DFT results

α-silicon nitride (space group P31c, #159), S_N defect, Wyckoff position 6c, coordinated by 3 Si at an average distance of 1.73 Å / G0W0 from r2SCAN + r2SCAN relaxation energies (remark: a charge may not be stable; the host's gap may be too narrow; not converged with the cell's size; not checked against measurements) / (−1/−2) charge transition level above the VBM 5.79 eV
F_O defect in amorphous Ga2O3, O site originally coordinated by three Ga at 1.86, 1.86 and 1.89 Å, Fermi level at the CBM, relative to ½F2 and ½O2 / HISS (remark: a learned potential made the glass; not checked against measurements; one site in one model; may include the glass's own relaxation) / charged-state formation energy (q = +1) 1.25 eV / charged-state formation energy (q = -1) 0.48 eV
LuCd2 (space group P6/mmm), r2SCAN structure / HSE06 + Boltzmann transport with a constant mean free path (remark: not checked against measurements; the lattice has imaginary phonons at 295 K in one or more functionals) / transverse orbital magnetoresistance Δρ/ρ at Bλ = 100 T nm (averaged over three axes) 0.74 % / transverse orbital magnetoresistance Δρ/ρ at Bλ = 1000 T nm (averaged over three axes) 22 % / relative resistivity change from orbital motion in a longitudinal magnetic field, averaged over three axes at Bℓ = 100 T nm 0.27 % / relative resistivity change from orbital motion in a longitudinal magnetic field, averaged over three axes at Bℓ = 1000 T nm 8.4 %
gaseous HfI3⁻, singlet, anion of: hafnium triiodide / ωB97X-D3(BJ) (remark: a ground state's spin is unsure) / shortest center-to-ligand Hf-I distance 2.708 Å / maximum centre-to-ligand Hf–I distance 2.740 Å / smallest I–Hf–I bond angle 103 degrees / θ_max(I–Hf–I) 129 degrees
the gas-phase reaction TaMeF4 → TaF4 + Me / ωB97M(2)//PBE0-D3(BJ) / reaction enthalpy for bond cleavage at 298 K 295.2 kJ/mol
c-C(CH2CH3)(O)CHCCHCHCH/Ru(0001) / r2SCAN+rVV10//rev-vdW-DF2 (remark: the same calculation in rev-vdW-DF2 missed its lab check) / formation energy referenced to gas-phase CH4, H2O and H2 7.36 eV
(O2)_i in a-InZnO (In:Zn = 1:5), at a site beside a void where it rests at charge -1 as a superoxide ion, with O bonded to Zn at 2.11 Å, Zn at 2.12 Å, and O bonded to Zn at 2.22 Å, Fermi level at the conduction band minimum, against O2 gas / HISS (remark: a learned potential made the glass; not checked against measurements, and a related check on crystals missed; without dispersion; one site in one model) / charged-state formation energy (q = -1) 0.70 eV / charged-state formation energy (q = -2) 0.06 eV
CH3C(CH2)CH3* decomposition to CH3C(CH)CH3* + H* over Mo/N-terminated β-Mo2N(001) / r2SCAN+rVV10//rev-vdW-DF2 (remark: not checked against measurements) / reaction energy relative to isolated adsorbed species, without coadsorbate interactions 0.04 eV